Calculated properties

formula  symmetry  method  result
C₄H₁₄N₂O₁₆Se₆Zn₂  P1̄, triclinic  r2SCAN+rVV10  N 2p orbital occupancy per atom 3.6; mean energy of the filled nitrogen 2p states measured from the valence band edge -7.27 eV; H 1s orbital occupancy per atom 0.6; mean energy of the filled hydrogen 1s states measured from the valence band edge -5.94 eV; Zn 3d orbital occupancy per atom 9.9; mean energy of the filled zinc 3d states measured from the valence band edge -3.81 eV
Nb₂NiPd  P4/mmm, tetragonal  r²SCAN  CIE L* 82; CIELAB red-green coordinate a* 4; CIELAB b* 8; chroma (C*_ab) 9
ZrV6P4  P-6m2  r²SCAN  N_4d(E_F) of Zr in states/(eV·Zr atom) 0.53; N_3d(E_F) of V in states/(eV·V atom) 0.75; N_3p(E_F) of P in states/(eV·P atom) 0.076
NaZnVF₆  P3̄1c, trigonal  r2SCAN+U  shortest V–F bond length 1.95 Å; shortest Zn–F bond length 2.04 Å; shortest Na–F bond length 2.31 Å
AgPdBr₅  C2/c, monoclinic  r2SCAN+rVV10  avg. Bader charge (Ag) 0.64 e; avg. Bader charge (Pd) 0.62 e; avg. Bader charge (Br) -0.25 e
Sr₂NiAgN  P4/mmm, tetragonal  r²SCAN  DOS at E_F 0.47 per eV per atom
Y2RuAuGa4  Amm2  r²SCAN  calculated band-gap energy (incl. SOC) 0.00 eV
Hf₆IrGa₂  P6̄2m, hexagonal  r²SCAN  volume-normalized absorption cross section of a small nanosphere in water (400–700 nm) 14 μm²/μm³; volume-normalized absorption cross section of a small nanosphere in water (700–1350 nm) 5.7 μm²/μm³
RbTlZn₂Br₆  C2/c, monoclinic  r2SCAN+rVV10  principal EFG component V_zz at the Rb site 1.65 ×10²¹ V/m²; (V_xx − V_yy)/V_zz at the Rb site 0.94; magnitude of the Rb quadrupole coupling constant 5.32 MHz; highest NQR transition frequency for Rb 3.03 MHz; principal EFG component V_zz at the Tl site 13.7 ×10²¹ V/m²; (V_xx − V_yy)/V_zz at the Tl site 0.06
C7H3OClF2  P-1  HSE  calculated smallest direct band-gap energy E_g,dir 3.87 eV; calculated band-gap energy (incl. SOC) 3.83 eV
Mo₃P (trimolybdenum phosphide)  I4̄2m, tetragonal  r²SCAN  mean Mo Bader volume 14.4 Å³; mean P Bader volume 14.6 Å³
Gd₂SbI₂  P3̄m1, trigonal  r2SCAN+rVV10  total magnetic moment per atom 0.0 μB/atom